| formula | space group | system | functional | density of states within about 0.4 eV of the Fermi energy [states/eV per atom] |
|---|---|---|---|---|
| Li4Ba3Bi4 | C2/m | neutral Bi vacancy (6-fold site), 33-atom cell | HSE | 0.133 |